First-principles data

With HSE06+rVV10 on r2SCAN+rVV10 geometries, we obtain for single Cs atom on freestanding pristine monolayer GaS (where it lands, in a periodic sheet of 64 atoms) (remark: the spin state depends on the k-mesh) a highest filled level relative to the vacuum (on the atom's side) of -2.30 eV and a lowest empty level relative to the vacuum (on the atom's side) of -2.05 eV.
Calculations on single Pt atom on freestanding pristine monolayer InSe (where it lands, in a periodic sheet of 64 atoms) with r2SCAN+rVV10 yield a highest filled level relative to the vacuum (on the atom's side) of -5.91 eV and a lowest empty level relative to the vacuum (on the atom's side) of -4.20 eV.
With r2SCAN+rVV10, we obtain for Ir adatom on a free-standing 1H-MoSe2 monolayer containing a single top-layer Se vacancy (where it lands from above, in a periodic sheet of 80 atoms) a highest filled level relative to the vacuum (on the atom's side) of -5.17 eV and a lowest empty level relative to the vacuum (on the atom's side) of -4.73 eV.
With HSE06+rVV10 on r2SCAN+rVV10 geometries, we obtain for one Al atom on suspended single-layer 1H-MoTe2 with one O substituting for Te on the upper side (where it lands from above, in a periodic sheet of 63 atoms) a highest filled level relative to the vacuum (on the atom's side) of -4.76 eV and a lowest empty level relative to the vacuum (on the atom's side) of -3.87 eV.
With HSE06+rVV10 on r2SCAN+rVV10 geometries, we obtain for one W atom on suspended single-layer 1H-MoSe2 with one O substituting for Se on the upper side (where it lands from above, in a periodic sheet of 81 atoms) a highest filled level relative to the vacuum (on the atom's side) of -4.95 eV and a lowest empty level relative to the vacuum (on the atom's side) of -4.02 eV.
Calculations on one Ca atom on free-standing pristine hexagonal bilayer SiO2 (where it lands, in a periodic sheet of 84 atoms) with HSE06+rVV10 on r2SCAN+rVV10 geometries yield a highest filled level relative to the vacuum (on the atom's side) of -3.06 eV and a lowest empty level relative to the vacuum (on the atom's side) of -2.22 eV.
Calculations on single K atom on freestanding 1H-MoS2 monolayer with an S divacancy formed by removing the top and bottom S atoms of one column (where it lands, in a periodic sheet of 79 atoms) with r2SCAN+rVV10 yield a highest filled level relative to the vacuum (on the atom's side) of -4.56 eV and a lowest empty level relative to the vacuum (on the atom's side) of -3.95 eV.
With r2SCAN+rVV10, we obtain for one platinum atom on an unsupported, defect-free monolayer of 1H-MoTe2 (where it lands, in a periodic sheet of 63 atoms) a highest filled level relative to the vacuum (on the atom's side) of -5.03 eV and a lowest empty level relative to the vacuum (on the atom's side) of -3.86 eV.
Calculations on single Cr atom on freestanding 1H-MoSe2 monolayer with an Se divacancy formed by removing the top and bottom Se atoms of one column (where it lands, in a periodic sheet of 79 atoms) with HSE06+rVV10 on r2SCAN+rVV10 geometries yield a highest filled level relative to the vacuum (on the atom's side) of -5.22 eV and a lowest empty level relative to the vacuum (on the atom's side) of -4.02 eV.
With r2SCAN+rVV10, we obtain for one manganese atom on an unsupported, defect-free monolayer of 1H-WSe2 (where it lands, in a periodic sheet of 81 atoms) a highest filled level relative to the vacuum (on the atom's side) of -3.72 eV and a lowest empty level relative to the vacuum (on the atom's side) of -3.57 eV.
Calculations on single Au atom on free-standing ML 1T-HfSe2 with a top-bottom Se vacancy pair at the shortest possible separation (where it lands, in a periodic sheet of 46 atoms) with HSE06+rVV10 on r2SCAN+rVV10 geometries (remark: the spin state depends on the k-mesh) yield a highest filled level relative to the vacuum (on the atom's side) of -4.90 eV and a lowest empty level relative to the vacuum (on the atom's side) of -4.63 eV.
With r2SCAN+rVV10, we obtain for one Bi atom on free-standing monolayer 1H-MoS2 with two neighbouring S vacancies in the upper face (where it lands from above, in a periodic sheet of 79 atoms) a highest filled level relative to the vacuum (on the atom's side) of -5.79 eV and a lowest empty level relative to the vacuum (on the atom's side) of -5.40 eV.
Calculations on lone Nb adatom on a suspended h-BN sheet, one layer thick, with a tetravacancy of one N and its three neighbours, its 6 edge atoms replaced by O (where it lands, in a periodic sheet of 68 atoms) with r2SCAN+rVV10 yield a highest filled level relative to the vacuum (on the atom's side) of -2.87 eV and a lowest empty level relative to the vacuum (on the atom's side) of -1.89 eV.
Calculations on single Mn atom on freestanding monolayer 1H-MoSe2 with one Mo and three adjacent Se atoms removed from the upper face (where it lands from above, in a periodic sheet of 77 atoms) with r2SCAN+rVV10 yield a highest filled level relative to the vacuum (on the atom's side) of -5.35 eV and a lowest empty level relative to the vacuum (on the atom's side) of -4.90 eV.
Calculations on single Ta atom on free-standing ML 1T-PtS2 with a top-bottom S vacancy pair at the shortest possible separation (where it lands, in a periodic sheet of 46 atoms) with r2SCAN+rVV10 yield a highest filled level relative to the vacuum (on the atom's side) of -5.35 eV and a lowest empty level relative to the vacuum (on the atom's side) of -4.95 eV.
Calculations on single Pd adatom on a free-standing pristine 1T-HfS2 monolayer (where it lands, in a periodic sheet of 48 atoms) with HSE06+rVV10 on r2SCAN+rVV10 geometries yield a highest filled level relative to the vacuum (on the atom's side) of -6.66 eV and a lowest empty level relative to the vacuum (on the atom's side) of -4.77 eV.
With HSE06+rVV10 on r2SCAN+rVV10 geometries, we obtain for Mo adatom on pristine freestanding monolayer h-BN (where it lands, in a periodic sheet of 72 atoms) a highest filled level relative to the vacuum (on the atom's side) of -4.53 eV and a lowest empty level relative to the vacuum (on the atom's side) of -1.79 eV.
With r2SCAN+rVV10, we obtain for one Fe atom on a freestanding ML h-BN membrane with a tetra-vacancy (B site and its three nearest-neighbour sites empty) (where it lands, in a periodic sheet of 68 atoms) a highest filled level relative to the vacuum (on the atom's side) of -3.43 eV and a lowest empty level relative to the vacuum (on the atom's side) of -2.19 eV.
Calculations on 1H-MoS2 monolayer, free-standing, with two side-by-side S vacancies in the upper S plane and one Hf atom (where it lands from above, in a periodic sheet of 79 atoms) with HSE06+rVV10 on r2SCAN+rVV10 geometries yield a highest filled level relative to the vacuum (on the atom's side) of -5.86 eV and a lowest empty level relative to the vacuum (on the atom's side) of -4.40 eV.
With HSE06+rVV10 on r2SCAN+rVV10 geometries, we obtain for one Au atom on free-standing pristine monolayer GaS (where it lands, in a periodic sheet of 64 atoms) a highest filled level relative to the vacuum (on the atom's side) of -5.14 eV and a lowest empty level relative to the vacuum (on the atom's side) of -4.00 eV.
Calculations on one Fe atom on free-standing pristine monolayer 1T-ZrS2 (where it lands, in a periodic sheet of 48 atoms) with r2SCAN+rVV10 yield a highest filled level relative to the vacuum (on the atom's side) of -5.88 eV and a lowest empty level relative to the vacuum (on the atom's side) of -5.01 eV.
With HSE06+rVV10 on r2SCAN+rVV10 geometries, we obtain for one Ta atom on free-standing pristine monolayer 1H-MoS2 (where it lands, in a periodic sheet of 81 atoms) a highest filled level relative to the vacuum (on the atom's side) of -5.21 eV and a lowest empty level relative to the vacuum (on the atom's side) of -4.13 eV.
Calculations on one Sb atom on free-standing monolayer h-BN with a four-atom hole (one N and its three neighbours) (where it lands, in a periodic sheet of 68 atoms) with HSE06+rVV10 on r2SCAN+rVV10 geometries yield a highest filled level relative to the vacuum (on the atom's side) of -6.31 eV and a lowest empty level relative to the vacuum (on the atom's side) of -4.59 eV.
With HSE06+rVV10 on r2SCAN+rVV10 geometries, we obtain for free-standing monolayer 1H-MoS2 at 2% biaxial tension with two S vacancies, one in each face and as close as possible, plus one adsorbed Li atom (where it lands, in a periodic sheet of 79 atoms) a highest filled level relative to the vacuum (on the atom's side) of -5.60 eV and a lowest empty level relative to the vacuum (on the atom's side) of -4.39 eV.
Calculations on Au/1H-MoS2 free-standing monolayer with a four-S vacancy cluster made of two adjacent empty columns (one Au atom) (where it lands, in a periodic sheet of 77 atoms) with HSE06+rVV10 on r2SCAN+rVV10 geometries yield a highest filled level relative to the vacuum (on the atom's side) of -5.88 eV and a lowest empty level relative to the vacuum (on the atom's side) of -4.82 eV.
With r2SCAN+rVV10, we obtain for single Bi atom on free-standing monolayer 1H-WS2 with a single W vacancy (where it lands, in a periodic sheet of 80 atoms) a highest filled level relative to the vacuum (on the atom's side) of -4.99 eV and a lowest empty level relative to the vacuum (on the atom's side) of -4.46 eV.
Calculations on single V atom on freestanding 1H-WS2 monolayer with an S divacancy formed by removing the top and bottom S atoms of one column (where it lands, in a periodic sheet of 79 atoms) with r2SCAN+rVV10 yield a highest filled level relative to the vacuum (on the atom's side) of -5.28 eV and a lowest empty level relative to the vacuum (on the atom's side) of -4.13 eV.
With HSE06+rVV10 on r2SCAN+rVV10 geometries, we obtain for one Mo atom on free-standing monolayer 1H-MoSe2 with a vacancy of one Mo and three of its Se neighbours (cut from the upper face) (where it lands from above, in a periodic sheet of 77 atoms) a highest filled level relative to the vacuum (on the atom's side) of -5.70 eV and a lowest empty level relative to the vacuum (on the atom's side) of -4.59 eV.
With HSE06+rVV10 on r2SCAN+rVV10 geometries, we obtain for one Zn atom on free-standing monolayer 1H-WS2 with two S vacancies, one in each face and as close as they can be (where it lands, in a periodic sheet of 79 atoms) a highest filled level relative to the vacuum (on the atom's side) of -5.93 eV and a lowest empty level relative to the vacuum (on the atom's side) of -4.38 eV.
Calculations on one Au atom on a freestanding ML h-BN membrane with a single B-site vacancy (V_B) (where it lands, in a periodic sheet of 71 atoms) with HSE06+rVV10 on r2SCAN+rVV10 geometries yield a highest filled level relative to the vacuum (on the atom's side) of -6.06 eV and a lowest empty level relative to the vacuum (on the atom's side) of -3.62 eV.
With r2SCAN+rVV10, we obtain for one Ta atom on free-standing monolayer h-BN with a four-atom hole (one N and its three neighbours) whose 6 rim atoms each carry one H (where it lands, in a periodic sheet of 74 atoms) a highest filled level relative to the vacuum (on the atom's side) of -3.88 eV and a lowest empty level relative to the vacuum (on the atom's side) of -2.47 eV.
With r2SCAN+rVV10, we obtain for single Ag atom on S-deficient freestanding monolayer 1T-ZrS2, one S atom removed from the top surface (where it lands from above, in a periodic sheet of 47 atoms) (remark: the spin state depends on the k-mesh) a highest filled level relative to the vacuum (on the atom's side) of -5.16 eV and a lowest empty level relative to the vacuum (on the atom's side) of -5.06 eV.